r2SCAN+rVV10 gives Rb2Y6ThHf3O18 (P2_1/m, no. 11) a net magnetic moment of 0.0 μB per atom.
the study of a defect (r2SCAN, along one configuration coordinate) predicts that Ni on Cu's site in LiCuAl2S4 (I-4) has a room-temperature width of the acceptor's emission band of 0.31 eV and a defect's Huang-Rhys factor of 6.0.
DFT-r2SCAN predicts that Pa2GeO6 (P-1, no. 2) has a density of 8.17 g/cm³, an energy above competing phases of 89 meV/atom and a cohesive energy of 6.95 eV/atom.
DFT-r2SCAN gives the (111) face of BiSbO4 (Pnna, no. 52) a surface energy of 1.0 J/m².
DFT-HSE06 gives MoZn4In8Sn3Sb16 (P-4m2) a calculated band gap of 0.8 eV.
DFT-r2SCAN gives the (100) face of TaFeCo (Imma, no. 74) a surface energy of 3.0 J/m².
the study of a defect (r2SCAN, against HSE06's band edges) predicts that substitutional iron on the lutetium site in Lu2S3 (Ia-3, no. 206) has a defect's formation energy in mid-gap, under the growth that favours it of 1.04 eV.
r2SCAN+U predicts that Ni2MoO6 (Pbcn, no. 60) has a volume of 10 Å³ per atom.
DFT-HSE06 predicts that Rb3LiMgCl6 (R-3c) has a calculated least direct gap of 6.73 eV.
DFT-r2SCAN gives Ra4TiO6 (R-3c, no. 167) a bulk modulus of 74 GPa.
DFT-r2SCAN gives WNiPt (Ama2, no. 40) a shear modulus of 115 GPa and a Young's modulus of 305 GPa.
DFT-r2SCAN gives leiteite (ZnAs2O4) a bulk modulus of 30 GPa.